Simulation summary

RuRhIn2 [P4/mmm, no. 123] by DFT (r2SCAN) → shortest Rh–In bond length 2.77 Å, shortest Ru–In bond length 2.77 Å
Zr2Co2Ga [Immm, no. 71] by DFT (r2SCAN) → distance between nearest cobalt atoms 2.24 Å, shortest Co–Ga bond length 2.49 Å, shortest Zr–Co bond length 2.67 Å